Simulation summary

formula & case & method & remark & result \\
\hline
Mo(110) covered by a half-monolayer O adlayer in threefold hollows, (2×1) periodicity & one impact of a neutral 50 eV Ar atom, incident along the normal, aimed at a point 0.1 Å from the middle of the widest gap between the top atoms, on a line that passes 1.57 Å from Mo 0.1 Å below the top and 1.60 Å from Mo 0.1 Å below the top, slab at 0 K, depths below the host's highest atom, negative above it & r2SCAN molecular dynamics & one trajectory, not a mean & projectile d$_{NN}$ (t = 0.8 fs) 3.78 Å; projectile d$_{NN}$ (t = 5 fs) 3.35 Å; projectile d$_{NN}$ (t = 9.2 fs) 2.99 Å; projectile d$_{NN}$ (t = 13.4 fs) 2.52 Å; projectile d$_{NN}$ (t = 17.8 fs) 2.06 Å; projectile d$_{NN}$ (t = 22.5 fs) 1.74 Å \\
(0001) surface of β-Si$_{3}$N$_{4}$ bearing 6.0 Si-H and 6.0 NH per nm² & one impact of a neutral 50 eV Ar atom, incident along the normal, on a line that passes 0.10 Å from H 0.6 Å above the top and 0.53 Å from N 0.2 Å below the top, slab at 0 K, depths below the host's highest atom, negative above it & r2SCAN molecular dynamics & one trajectory, not a mean & projectile d$_{NN}$ (t = 0.8 fs) 2.94 Å; projectile d$_{NN}$ (t = 5 fs) 2.29 Å; projectile d$_{NN}$ (t = 9.2 fs) 1.68 Å; projectile d$_{NN}$ (t = 13.4 fs) 1.29 Å; projectile d$_{NN}$ (t = 16.6 fs) 1.50 Å; projectile d$_{NN}$ (t = 18.1 fs) 1.63 Å \\
bare monoclinic HfO$_{2}$($\bar{1}$11) slab & one impact of a neutral 5 eV H atom, incident along the normal, on a line that passes 0.80 Å from O 1.2 Å below the top and 1.59 Å from Hf 1.2 Å below the top, slab at 0 K, depths below the host's highest atom, negative above it & r2SCAN molecular dynamics & one trajectory, not a mean & projectile d$_{NN}$ (t = 235.2 fs) 1.94 Å \\
clean W(110) & one impact of a neutral 50 eV Ar atom, incident at 30° from the normal, on a line that passes 1.73 Å from W at the top and 0.96 Å from W at the top, slab at 0 K, depths below the host's highest atom, negative above it & r2SCAN molecular dynamics & one trajectory, not a mean & projectile d$_{NN}$ (t = 0.8 fs) 4.28 Å; projectile d$_{NN}$ (t = 5 fs) 3.77 Å; projectile d$_{NN}$ (t = 9.2 fs) 3.31 Å; projectile d$_{NN}$ (t = 13.4 fs) 2.93 Å; projectile d$_{NN}$ (t = 17.6 fs) 2.54 Å; projectile d$_{NN}$ (t = 21.9 fs) 2.02 Å \\
α-quartz SiO$_{2}$(0001), 9.7 geminal silanols/nm², after OH → Cl exchange of 6.3 per nm² & one impact of a neutral 25 eV Ar atom, incident along the normal, aimed at a point 0.1 Å from the highest Si atom, on a line that passes 1.97 Å from Cl 2.7 Å above the top and 1.32 Å from H 1.7 Å above the top, slab at 0 K, depths below the host's highest atom, negative above it & r2SCAN molecular dynamics & one trajectory, not a mean & projectile d$_{NN}$ (t = 1.2 fs) 3.69 Å; projectile d$_{NN}$ (t = 7.1 fs) 3.16 Å; projectile d$_{NN}$ (t = 13 fs) 2.69 Å; projectile d$_{NN}$ (t = 19 fs) 2.34 Å; projectile d$_{NN}$ (t = 25.1 fs) 2.13 Å; projectile d$_{NN}$ (t = 31.4 fs) 2.07 Å \\
two-dimensional WSe$_{2}$ monolayer & one impact of a neutral 5 eV H atom, incident along the normal, aimed at a point 0.1 Å from the highest W atom, on a line that passes 1.84 Å from Se at the top and 1.87 Å from Se at the top, slab at 0 K, depths below the host's highest atom, negative above it & r2SCAN molecular dynamics & one trajectory, not a mean & projectile d$_{NN}$ (t = 0.3 fs) 3.15 Å; projectile d$_{NN}$ (t = 2.3 fs) 2.67 Å; projectile d$_{NN}$ (t = 4.3 fs) 2.25 Å; projectile d$_{NN}$ (t = 6.4 fs) 1.96 Å; projectile d$_{NN}$ (t = 8.6 fs) 1.71 Å; projectile d$_{NN}$ (t = 11.4 fs) 1.15 Å \\
clean Cu(111) dosed with 9.1 Cl atoms per nm² & one impact of a neutral 15 eV Ar atom, incident along the normal, aimed at a point 0.1 Å from the highest atom, which is Cl, on a line that passes 0.11 Å from Cl 1.6 Å above the top and 1.10 Å from Cu 0.4 Å below the top, slab at 0 K, depths below the host's highest atom, negative above it & r2SCAN molecular dynamics & one trajectory, not a mean & projectile d$_{NN}$ (t = 1.3 fs) 3.70 Å; projectile d$_{NN}$ (t = 8.9 fs) 3.05 Å; projectile d$_{NN}$ (t = 16.7 fs) 2.41 Å; projectile d$_{NN}$ (t = 25.1 fs) 1.87 Å; projectile d$_{NN}$ (t = 29.5 fs) 1.76 Å; projectile d$_{NN}$ (t = 58.3 fs) 2.65 Å \\
Si(100)-(2×1), with one OH and one H on each dimer, and every OH on the same side of the row, after 3.4 exchanges per nm² of OH for Cl & one impact of a neutral 25 eV Ar atom, incident along the normal, on a line that passes 1.39 Å from Cl 1.9 Å above the top and 1.74 Å from Si 0.1 Å below the top, slab at 0 K, depths below the host's highest atom, negative above it & r2SCAN molecular dynamics & one trajectory, not a mean & projectile d$_{NN}$ (t = 1.2 fs) 3.70 Å; projectile d$_{NN}$ (t = 7.1 fs) 3.10 Å; projectile d$_{NN}$ (t = 13 fs) 2.55 Å; projectile d$_{NN}$ (t = 19.1 fs) 2.08 Å; projectile d$_{NN}$ (t = 25.9 fs) 1.90 Å; projectile d$_{NN}$ (t = 33.3 fs) 2.26 Å \\
Cl-terminated Si$_{0.5}$Ge$_{0.5}$(100)-(2×1) (one Cl per dimer atom) & one impact of a neutral 5 eV H atom, incident along the normal, on a line that passes 0.53 Å from Cl 2.0 Å above the top and 1.22 Å from Ge at the top, slab at 0 K, depths below the host's highest atom, negative above it & r2SCAN molecular dynamics & one trajectory, not a mean & projectile d$_{NN}$ (t = 11.4 fs) 1.86 Å; projectile d$_{NN}$ (t = 13.5 fs) 2.18 Å; projectile d$_{NN}$ (t = 17.7 fs) 1.77 Å; projectile d$_{NN}$ (t = 19.8 fs) 1.91 Å; projectile d$_{NN}$ (t = 21.9 fs) 2.25 Å; projectile d$_{NN}$ (t = 26.1 fs) 3.21 Å \\
bare a-InGaZnO$_{4}$ & one impact of a neutral 15 eV Ar atom, incident along the normal, aimed at a point 0.1 Å from the highest In atom, on a line that passes 1.69 Å from O at the top and 0.10 Å from In 1.2 Å below the top, slab at 0 K, depths below the host's highest atom, negative above it & r2SCAN molecular dynamics & one trajectory, not a mean; a learned potential made the glass & projectile d$_{NN}$ (t = 1.3 fs) 3.39 Å; projectile d$_{NN}$ (t = 8.9 fs) 2.85 Å; projectile d$_{NN}$ (t = 16.6 fs) 2.38 Å; projectile d$_{NN}$ (t = 24.6 fs) 2.09 Å; projectile d$_{NN}$ (t = 34.4 fs) 1.73 Å; projectile d$_{NN}$ (t = 38.1 fs) 1.81 Å \\